First-principles data

H-terminated Si(111) with one H per top-layer Si atom, etch step (*Si)GeBr3 → *SiBr + GeBr2(g) (GeBr2 leaving), simulation cell with a 1.15 nm² cross-section parallel to the surface | transition-state theory on HSE06-D3(BJ)//r²SCAN+rVV10 (remark: r2SCAN+rVV10 missed its lab check on barriers) | lg(k/s⁻¹) for passage over the barrier at 25 °C -6.6 | lg(k/s⁻¹) for passage over the barrier at 250 °C 1.7 | lg(k/s⁻¹) for passage over the barrier at 600 °C 6.2